## La5AgSe8 (I-4, No. 82)
r²SCAN+rVV10 shifted to the HSE06 gap results
long-wavelength index of refraction: 2.87
high-frequency dielectric constant: 8.21
real refractive index (589 nm): 3.21
double refraction at long wavelengths: 0.018
Δn(589 nm): 0.053
direct absorption edge (α = 1 μm⁻¹): 2.50 eV

## Ti3Sn7O20 (Cmmm)
r²SCAN shifted to the HSE06 gap results
long-wavelength index of refraction: 2.06
high-frequency dielectric constant: 4.25
real refractive index (589 nm): 2.11
double refraction at long wavelengths: 0.122
Δn(589 nm): 0.128
Abbe number Vd: 28

## PbCdIn2Br6 (P4mm, No. 99)
r²SCAN shifted to the HSE06 gap + SOC results
long-wavelength index of refraction: 2.13
high-frequency dielectric constant: 4.54
real refractive index (589 nm): 2.28
double refraction at long wavelengths: 0.008
Δn(589 nm): 0.047
Abbe number Vd: 8.7

## MgSbF6 (R-3)
r²SCAN shifted to the HSE06 gap results
long-wavelength index of refraction: 1.71
high-frequency dielectric constant: 2.92
real refractive index (589 nm): 0.96
double refraction at long wavelengths: 0.144
Δn(589 nm): 0.821
direct absorption edge (α = 1 μm⁻¹): 1.70 eV

## SrCrHO2 (P4/mmm, No. 123)
r²SCAN shifted to the HSE06 gap results
long-wavelength index of refraction: 2.21
high-frequency dielectric constant: 4.88
real refractive index (589 nm): 2.32
double refraction at long wavelengths: 0.215
Δn(589 nm): 0.337
direct absorption edge (α = 1 μm⁻¹): 3.33 eV

## Rb3NaMnCl6 (R-3m, No. 166)
r²SCAN+U+rVV10 shifted to the HSE06 gap results
long-wavelength index of refraction: 1.59
high-frequency dielectric constant: 2.52
real refractive index (589 nm): 1.61
double refraction at long wavelengths: 0.000
Δn(589 nm): 0.000
Abbe number Vd: 45

## C18H18S4 (P21/c)
r²SCAN+rVV10 shifted to the HSE06 gap results
long-wavelength index of refraction: 1.96
high-frequency dielectric constant: 3.83
real refractive index (589 nm): 2.06
double refraction at long wavelengths: 0.364
Δn(589 nm): 0.445
Abbe number Vd: 10

## C12H18Cl2N2O2 (P-1, No. 2)
r²SCAN+rVV10 shifted to the HSE06 gap results
long-wavelength index of refraction: 1.72
high-frequency dielectric constant: 2.97
real refractive index (589 nm): 1.76
double refraction at long wavelengths: 0.274
Δn(589 nm): 0.303
Abbe number Vd: 27

## MgHg2CdSe4 (I-42m)
r²SCAN+rVV10 shifted to the HSE06 gap results
long-wavelength index of refraction: 2.68
high-frequency dielectric constant: 7.17
real refractive index (589 nm): 2.85
double refraction at long wavelengths: 0.027
Δn(589 nm): 0.005
direct absorption edge (α = 1 μm⁻¹): 1.17 eV

## RbAgBeBr4 (P21/m, No. 11)
r²SCAN+rVV10 shifted to the HSE06 gap results
long-wavelength index of refraction: 1.84
high-frequency dielectric constant: 3.37
real refractive index (589 nm): 1.87
double refraction at long wavelengths: 0.037
Δn(589 nm): 0.040
Abbe number Vd: 35

## Li6AtBr5 (C2/m)
r²SCAN shifted to the HSE06 gap + SOC results
long-wavelength index of refraction: 1.89
high-frequency dielectric constant: 3.57
real refractive index (589 nm): 1.93
double refraction at long wavelengths: 0.002
Δn(589 nm): 0.002
Abbe number Vd: 29

## Na2Pd3S4 (Fddd, No. 70)
r²SCAN shifted to the HSE06 gap results
long-wavelength index of refraction: 2.81
high-frequency dielectric constant: 7.91
real refractive index (589 nm): 3.67
double refraction at long wavelengths: 0.123
Δn(589 nm): 1.095
direct absorption edge (α = 1 μm⁻¹): 2.02 eV

## Cr2PaIO8 (Cmmm, No. 65)
r²SCAN shifted to the HSE06 gap results
long-wavelength index of refraction: 2.46
high-frequency dielectric constant: 6.04
real refractive index (589 nm): 2.61
double refraction at long wavelengths: 0.219
Δn(589 nm): 0.295
Abbe number Vd: 11

## Y3SbS6 (Cmc21, No. 36)
r²SCAN shifted to the HSE06 gap results
long-wavelength index of refraction: 2.76
high-frequency dielectric constant: 7.62
real refractive index (589 nm): 3.51
double refraction at long wavelengths: 0.293
Δn(589 nm): 1.218
direct absorption edge (α = 1 μm⁻¹): 1.99 eV

## SrYAgS3 (C2/m, No. 12)
r²SCAN shifted to the HSE06 gap results
long-wavelength index of refraction: 2.40
high-frequency dielectric constant: 5.78
real refractive index (589 nm): 2.57
double refraction at long wavelengths: 0.034
Δn(589 nm): 0.057
direct absorption edge (α = 1 μm⁻¹): 2.64 eV

## C16H14N8S2 (P21/c)
r²SCAN+rVV10 shifted to the HSE06 gap results
long-wavelength index of refraction: 1.83
high-frequency dielectric constant: 3.35
real refractive index (589 nm): 1.88
double refraction at long wavelengths: 0.313
Δn(589 nm): 0.349
Abbe number Vd: 23

## Li7Cu2N3 (R-3m, No. 166)
r²SCAN shifted to the HSE06 gap results
long-wavelength index of refraction: 2.51
high-frequency dielectric constant: 6.32
real refractive index (589 nm): 2.93
double refraction at long wavelengths: 0.635
Δn(589 nm): 1.085
direct absorption edge (α = 1 μm⁻¹): 1.77 eV

## C10H14N2O4Se (P21, No. 4)
r²SCAN+rVV10 shifted to the HSE06 gap results
long-wavelength index of refraction: 1.75
high-frequency dielectric constant: 3.05
real refractive index (589 nm): 1.78
double refraction at long wavelengths: 0.102
Δn(589 nm): 0.124
Abbe number Vd: 27

## LaI2F (R3m, No. 160)
r²SCAN shifted to the HSE06 gap + SOC results
long-wavelength index of refraction: 2.08
high-frequency dielectric constant: 4.32
real refractive index (589 nm): 2.16
double refraction at long wavelengths: 0.058
Δn(589 nm): 0.065
Abbe number Vd: 18

## Rb3Ba2NpO6 (C2/m, No. 12)
r²SCAN shifted to the HSE06 gap results
long-wavelength index of refraction: 1.82
high-frequency dielectric constant: 3.30
real refractive index (589 nm): 1.85
double refraction at long wavelengths: 0.054
Δn(589 nm): 0.061
Abbe number Vd: 30

## Hf2TiSe6 (C2/m, No. 12)
r²SCAN+rVV10 shifted to the HSE06 gap results
long-wavelength index of refraction: 3.41
high-frequency dielectric constant: 11.6
real refractive index (589 nm): 4.38
double refraction at long wavelengths: 0.895
Δn(589 nm): 1.610
direct absorption edge (α = 1 μm⁻¹): 0.74 eV

## AgInTe2 (Pna21, No. 33)
r²SCAN+rVV10 shifted to the HSE06 gap results
long-wavelength index of refraction: 2.93
high-frequency dielectric constant: 8.61
real refractive index (589 nm): 3.32
double refraction at long wavelengths: 0.009
Δn(589 nm): 0.035
direct absorption edge (α = 1 μm⁻¹): 1.16 eV
experiment: AgInTe2 (I-42d): electronic permittivity 11.9 (298 K); AgInTe2 (chalcopyrite, I-42d): refractive index 3.4

## Cs2NiP2 (Cmcm, No. 63)
r²SCAN+rVV10 shifted to the HSE06 gap results
long-wavelength index of refraction: 2.57
high-frequency dielectric constant: 6.60
real refractive index (589 nm): 3.13
double refraction at long wavelengths: 0.341
Δn(589 nm): 0.777
direct absorption edge (α = 1 μm⁻¹): 2.02 eV

## CsK2AlAs2 (Ibam, No. 72)
r²SCAN+rVV10 shifted to the HSE06 gap results
long-wavelength index of refraction: 2.54
high-frequency dielectric constant: 6.44
real refractive index (589 nm): 3.00
double refraction at long wavelengths: 0.127
Δn(589 nm): 0.135
direct absorption edge (α = 1 μm⁻¹): 1.52 eV